DFT results

Calculations on the gas-phase dissociation BBr3(thf)⁺ → BBr2(thf) + Br⁺ (thf: tetrahydrofuran) with ωB97M-V//ωB97X-D3(BJ) (remark: not checked against measurements) yield a dissociation energy at 0 K of 7.05 eV.
With DFT (PBEsol), we obtain for a (11-26) slab of hexagonal cobalt metal (Co) (#194) (off-cut from (0001), not reconstructed) (remark: not checked against measurements) a surface energy of 3.0 J/m². As measured, Co (Fm-3m) has a mean surface energy of 2.282 J/m² (high temperature, near melting point).
Calculations on the reaction HfI4 → HfI3* + I* on a-Si3N4 slab terminated by NH2 (4.3 nm⁻²) and NH (4.3 nm⁻²) (1.16 nm² periodic slab, gas held at 10 Pa) with transition-state theory on ωB97M-V//r2SCAN+rVV10 (remark: r2SCAN+rVV10 missed its lab check on sticking probabilities; includes a surface proton's move; its edge-sharing tetrahedra may be unusually reactive; one patch of a glass that a learned potential made; the product can fall back, so it assumes a further step that takes 1 s; the saddle may be that of another motion; the slab has a lower form; with estimated vibrations) yield a log10 of the net rate per site in s⁻¹, ignoring competing reactions (150 °C) of -10.2, a log10 of the net rate per site in s⁻¹, ignoring competing reactions (250 °C) of -6.0, a log10 of the net rate per site in s⁻¹, ignoring competing reactions (350 °C) of -3.2 and a log10 of the net rate per site in s⁻¹, ignoring competing reactions (450 °C) of -1.8.
With harmonic transition-state theory on rev-vdW-DF2, we obtain for dissociation of adsorbed I2 into 2 I adatoms on the Si-terminated TaSi2(10-12) surface (remark: this method missed its lab check on barriers; the surface itself rearranges; the saddle is mainly another motion than the bond's breaking) a log10 of the backward rate constant in s⁻¹ (300 °C, per site at unit coverages) of -10.0.
Calculations on I41/amd TiO2 (anatase) as a freestanding (101) slab 5 cation layers thick (without adsorbed species) with LDA on r2SCAN+rVV10 geometries (remark: not checked against measurements) yield a surface energy (mean of both faces) of 0.8 J/m² and a magnitude of the difference between its faces' vacuum levels of 0.01 eV.
Calculations on the reaction MoBr3* → MoBr2* + Br* on Si-terminated Mo3Si(110) with RPBE//rev-vdW-DF2 yield an activation barrier from the adsorbed reactant of 0.12 eV.
With LAK on r2SCAN geometries, we obtain for an O atom (bonded to 3 In; 3.74 Å from the defect) at an O vacancy (charge +2; the missing O was bonded to 2 In and 2 Zn; nearest metals Zn at 1.8 Å, In at 2.3 Å, Zn at 2.9 Å, In at 2.9 Å and Zn at 3.2 Å) in a-InGaZnO (In:Ga:Zn = 2:1:2) (remark: such values missed their lab check; a learned potential made the glass) a quadrupole coupling C_Q of ¹⁷O of 4.97 MHz.
Calculations on YCoC2 (Amm2) (r2SCAN structure, axes a < b < c) with HSE06 hybrid DFT yield a ballistic conductance per area (across the (111) plane) of 0.178 ×10¹⁵ S/m².
With a mean-field microkinetic model on rev-vdW-DF2 (worse than guessing on published processes), we obtain for thermal atomic layer deposition of ruthenium on the Ru(0001) surface using Ru(acac)2(CO)2 followed by CH3CH2I and then H2 (doses: 10 Pa for 2 s then 100 Pa for 10 s then 100 Pa for 10 s, with 5 s purges, acac: acetylacetonate) (remark: this model missed its lab check; the model has no sink for the precursor's carbon, so any that stays limits growth; self-limited growth, with solid C favoured) a net Ru growth per cycle (200 °C) of 0.38 atoms/nm², a net Ru growth per cycle (300 °C) of 0.68 atoms/nm² and a net Ru growth per cycle (400 °C) of 1.1 atoms/nm².
Calculations on the dissociation of an isolated Mo(allyl) molecule into atomic molybdenum and an allyl radical with CCSD(T)//ωB97X-D3(BJ) (remark: not checked against measurements) yield a bond dissociation energy at 0 K of 1.82 eV.
Calculations on Cl at the [1-10]-tilt Σ11 (332) symmetric grain boundary in fcc Cu (occupying Cu lattice sites, 3.34 solutes per nm²) with PBEsol + Landauer transport (remark: the same calculation in r2SCAN missed its lab check on pure metals' clean boundaries; the solute changed the boundary's structure; may not be converged) yield a specific resistance added to the clean boundary's of 0.312 fΩ m², a specific resistance of 0.494 fΩ m², a mean electron reflection probability of 35.7 % and a Landauer conductance per area of 0.7222 ×10¹⁵ S/m².
Calculations on a Cl atom (bonded to Ti; accepting an H bond from O; one of 3 alike) of intact adsorbed TiCl4 on amorphous InGaZnO4 with 6.9 OH groups/nm² (coverage 0.86 × 10¹⁴ cm⁻²) with r2SCAN ΔSCF on r2SCAN+rVV10 geometries (remark: not checked against measurements; one small patch, and a learned potential made the glass; the surface is metastable, as it has a lower form; a bond of the surface opens) yield a core-level Cl 2p3/2 binding-energy shift (relative to Cl bonded to Ti in gaseous TiCl4) of -2.53 eV, an initial-state part of the Cl 2p3/2 shift (relative to Cl bonded to Ti in gaseous TiCl4) of -1.55 eV and a final-state (screening) part of the Cl 2p3/2 shift (relative to Cl bonded to Ti in gaseous TiCl4) of -0.98 eV.
Calculations on the gas-phase reaction [Sr(NEtMe)2]2 → 2 Sr(NEtMe)2 with PBE0-D3(BJ) (remark: not checked against measurements) yield a dissociation enthalpy at 298 K of 237.1 kJ/mol and a reaction entropy at 298 K and 1 bar of 198 J/(mol K).
Calculations on C on Hf's site in HfO2 (Pca21) with DD-RSH-CAM yield a distance from the C atom to its nearest neighbour, O (charge +1) of 1.26 Å, a displacement of the C atom from the lattice site (charge +1) of 1.28 Å, a distance from the C atom to its nearest neighbour, O (charge 0) of 1.26 Å, a displacement of the C atom from the lattice site (charge 0) of 1.28 Å, a distance from the C atom to its nearest neighbour, O (charge -2) of 1.28 Å and a displacement of the C atom from the lattice site (charge -2) of 1.63 Å.
Calculations on an O atom (neighbours In at 2.12 Å (which has 6 O), In at 2.12 Å (4 O), In at 2.14 Å (4 O), In at 2.23 Å (6 O); 2.61 Å from the defect) at an O vacancy (charge +1; the missing O was bonded to 4 In; nearest metals In at 2.0 Å, In at 2.3 Å, In at 2.4 Å, In at 2.6 Å and In at 3.7 Å) in a-InGaZnO (In:Ga:Zn = 5:1:3) with HSE06 on r2SCAN geometries (remark: not checked against measurements; a learned potential made the glass; it may ionize in a larger cell; this form is never the stable one in HSE06) yield an isotropic ¹⁷O hyperfine coupling of -72.6 MHz, a principal ¹⁷O hyperfine value (smallest in size) of -59.9 MHz, a principal ¹⁷O hyperfine value (middle in size) of -60.4 MHz and a principal ¹⁷O hyperfine value (largest in size) of -97.5 MHz.
Calculations on the reaction MoCl5 → MoCl4* + Cl* at a full inhibitor layer of butanethiol (bound by BuSH → C4H9S* + ½ H2; 5.6 per nm²) on pristine (100) surface of TiN (lateral cell area: 1.78 nm²) with optB88-vdW//r2SCAN+rVV10 (remark: not checked against measurements; other bonds change too; the inhibitors move aside, over an unknown barrier; the reference layer relaxed to a lower form; the top may be a constrained point on the way into the layer) yield a transition-state energy (relative to the separated reactants) of 1.81 eV and a shift of the transition-state energy by the inhibitor (inhibited less uninhibited surface, each at its best site) of 6.88 eV.
With CCSD(T)//ωB97X-D3(BJ), we obtain for the gas-phase dissociative ionization e⁻ + GaH2Et → GaHEt + H⁺ + 2 e⁻ (remark: not checked against measurements) a thermochemical threshold energy at 0 K of 17.03 eV.
Calculations on gaseous La(SH)2⁺ (singlet, cation of: bis(sulfanyl)lanthanum) with ωB97X-D3(BJ) yield a Hirshfeld charge on the La atom of 1.25 e and a Hirshfeld charge on each sulfanyl ligand of -0.12 e.
Calculations on one CO2 molecule in low-k organosilicate glass (SiCOH) with a 1:3 CH3:Si ratio (Si30C10O55H30 supercell) (lowest-energy interstitial site of one cell, centre 3.04 Å from the nearest pristine host atom, shortest contact with the host O···H 2.82 Å) with PBE0-D3(BJ) on r2SCAN+rVV10 geometries (remark: not checked against measurements; the glass is a bond-switching model) yield a solution energy (from the free gas, negative if bound) of -0.41 eV.
Calculations on the fcc Ir(111) / Pd3Si-terminated Fe2P-type Pd2Si(0001) junction (stack given from the bottom upwards, 16:3 matched surface cells, coherency strain up to 1.5%, azimuthal misorientation 21° between successive crystals' close-packed rows) with DFT (PBEsol) (remark: the same calculation in r2SCAN missed its lab check; an idealized interface) yield a work of adhesion (between the lower Ir and the upper Pd2Si) of 3.45 J/m².
Calculations on an In atom (bonded to 6 O at 2.10 to 2.36 Å) in In-Zn-O in the amorphous phase (In:Zn at. ratio 1:1) (no defects, quench #1) with r2SCAN with semicore states (remark: such values missed their lab check, which had only other elements; a learned potential made the glass; the sign means little, as η is near 1) yield a quadrupole coupling C_Q of ¹¹⁵In of 172 MHz.
With ωB97M-V//ωB97X-D3(BJ), we obtain for the reaction MnH(CO)3(g) → Mn(CO)3(g) + H(g) (remark: not checked against measurements; a ground state's spin is unsure) a bond dissociation energy at 0 K of 2.59 eV.
Calculations on the aqueous oxidation of the Si-H bond of Si(SiH3)(CH3)(OH)-H (a cluster model of silicon with carbon) by H2O2 (with 3 extra explicit solvent waters and 1 molar etchant, an alternative (concerted oxidation) to the lowest-lying pathway found) with ωB97M-V/SMD//B3LYP-D4 (remark: this method missed its lab check; probably too high, as this functional overestimates saddles with a long O-O bond) yield a Gibbs energy barrier at 25 °C (largest rise from the reactants or any minimum reached first) of 162.4 kJ/mol.
With r2SCAN-D4/SMD//B3LYP-D4, we obtain for Si-H bond cleavage in Si(OSiH3)2(SiH3)-H (cluster model of Si native oxide) by aqueous OH⁻ (plus 3 explicit H2O, etchant conc. 1 M, proceeding associatively) (remark: this method missed its lab check) a Gibbs energy of the reactant complex relative to the separated reactants (25 °C) of 34.3 kJ/mol, a Gibbs energy of the first transition state relative to the separated reactants (Si-O forms and H transfer, 25 °C) of 32.2 kJ/mol, a Gibbs energy of the intermediate relative to the separated reactants (adduct, 25 °C) of -4.0 kJ/mol, a Gibbs energy of the second transition state relative to the separated reactants (Si-H breaks and 2 H transfers, 25 °C) of 18.8 kJ/mol and a Gibbs energy of the product complex relative to the separated reactants (25 °C) of -114.7 kJ/mol.
Calculations on the reaction MnOF2(g) + e⁻ → MnF2⁻(g) + O(g) with B2GP-PLYP-D3(BJ)//ωB97X-D3(BJ) (remark: not checked against measurements; spin-contaminated) yield a thermochemical threshold energy at 0 K of 0.74 eV.
With r2SCAN ΔSCF, we obtain for an O atom (neighbours Ga at 1.85 Å (which has 4 O), Ga at 1.92 Å (5 O), Ga at 1.98 Å (5 O)) in amorphous In-Ga oxide (In:Ga = 1:5) (defect-free, quenched sample 1) (remark: not checked against measurements; a learned potential made the glass) a core-level O 1s binding-energy shift (relative to its element's mean in the defect-free film) of -0.24 eV.
Calculations on H loss from cyclo[CCHCHCHCH]* to the surface, giving cyclo[CCCHCHCH]* + H*, on Al/Co-terminated CoAl(110) with rev-vdW-DF2 (remark: not checked against measurements) yield a reaction energy (each species adsorbed separately) of -0.44 eV.
With r2SCAN meta-GGA, we obtain for polar orthorhombic (Pca21) ZrO2 ((111) film at +1% biaxial strain) (remark: not checked against measurements) a mean static permittivity (at fixed strain) of 27.0, a static permittivity normal to the film (at fixed strain) of 26.4, a mean optical permittivity of 5.04, a static permittivity along the long axis a (at fixed strain) of 22.4, a static permittivity along b (at fixed strain) of 29.6 and a static permittivity along the polar axis c (at fixed strain) of 29.2.
Calculations on wz-GaN:Ca,Nb with 16.7% Ca and 8.33% Nb as percentages of all cation sites (stress-free, Ga36Ca8Nb4N48 SQS supercell, one configuration) with HSE06 hybrid DFT (remark: the same calculation in r2SCAN+rVV10 missed its lab check) yield an optical permittivity perpendicular to c of 5.45 and an optical permittivity along c of 5.53.
With r2SCAN+rVV10//rev-vdW-DF2, we obtain for the reaction Si3H8* + Br* → SiH3SiH2SiH2* + HBr* on Si-terminated C54-TiSi2(111) (remark: not checked against measurements) a reaction energy (each species adsorbed separately) of 0.80 eV.
With r2SCAN molecular dynamics, we obtain for a PKA on the Mg sublattice of cubic magnesia (MgO) (#225) (individual trajectory, 184-atom cell, T = 0 K, struck atom bound to 6 O atoms and given 67.5 eV of kinetic energy, directed about 3° from [111] and 52° from the direction of a bonding partner, O atom 3.6 Å forward along the recoil axis at a lateral offset of 0.2 Å) a number of vacant Mg sites left of 0.00, a number of vacant O sites left of 1, a number of atoms left out of place (interstitial, shifted or on another element's site) of 2, a number of atoms that took a like atom's site of 1 and a final distance of the struck atom from its site of 0.0 Å.
With r2SCAN meta-GGA, we obtain for interstitial Si in InAl7N8 (Cm) (an ordered alloy) (remark: the spin is unsure; a lower state may be missing) a unpaired electrons (charge +2) of 0.0, a unpaired electrons (charge -1) of 1, a unpaired electrons (charge -2) of 0.0 and a local moment on the Si atom (charge -1, in its PAW sphere) of 0.18 μB.